{"compound": "TiNbRh2Cu", "space_group": "Ama2", "method": "DFT (r2SCAN)", "formation energy [eV/atom]": -0.3}
{"compound": "DyIBr", "space_group": "P21/m", "system": "on the lattice of LaIBr", "method": "HISS", "largest spin moment on one atom [μB]": 4.007}